DFT results

When Ba3SrZn2W2O12 (R3m) is calculated with r2SCAN, the density is 7.49 g/cm^3, the ΔE vs. competing phases is 6 meV/atom and the E_coh is 5.74 eV atom⁻¹. We ran HSE06 on TiI3Br (Pc, monoclinic) and found that its calculated minimum direct band gap is 2.01 eV.